According to PBE+D3(BJ), ordered Ta0.5Nb0.5VSe5 (space group Cm) (remark: doubtful: the cell and its end members may not have kept one structure) has a mixing enthalpy with respect to Pm TaVSe5 and Pm NbVSe5 of -0.154 meV atom⁻¹.